With ωB97M-V//ωB97X-D3(BJ), we obtain for the gas-phase protolysis Rh(EtCp)(chd) + N2H4 → Rh(NH2NH)(chd) + EtCpH (EtCpH: 1-ethylcyclopentadiene, chd: 1,3-cyclohexadiene) (remark: this method missed its lab check on activation energies) an activation enthalpy at 298 K (from separated reactants, singlet path) of 161.3 kJ/mol.

Calculations on the band of the antisymmetric deformation of CH3 bonded to C (2 modes per cell) at the reacting site after the step Si-H* + Ru(EtCp)(dmpd) → Si-Ru(EtCp)* + Hdmpd (dmpd = 2,4-dimethylpentadienyl) on Si(100)-(2×1) with the dangling bond of each dimer atom saturated by H (1.2 nm² supercell) with r2SCAN+rVV10 (remark: the product may have lower forms) yield a harmonic wavenumber (intensity-weighted mean) of 1478 cm-1 and a harmonic wavenumber with D in place of H of 1063 cm-1.

Calculations on the aqueous conversion of [TeO(H2PO4)2(OH)3]⁻ (octahedral, singlet, ligand bound by 2 phosphoryl O, protonated at phosphoryl O ×4) to [Te(HPO4)(H2PO4)(OH)4]⁻ (octahedral, singlet, ligand bound by 2 phosphoryl O, protonated at phosphoryl O ×3) (balanced by liquid water; ligand, in any protonation state: phosphate) with PBE0-D3(BJ)/SMD//B3LYP-D4 with no outer waters (remark: not checked against measurements) yield a standard Gibbs energy change at 25 °C of 6.1 kJ/mol.

Calculations on an O atom (bonded to Ru, and to Ti of the surface; one of 2 alike) of intact adsorbed RuO4 on pristine anatase TiO2(101) (surface coverage 0.86 nm⁻²) with r2SCAN ΔSCF on r2SCAN+rVV10 geometries (remark: not checked against measurements) yield an initial-state part of the O 1s shift (relative to O bonded to Ru in gaseous RuO4) of 0.78 eV.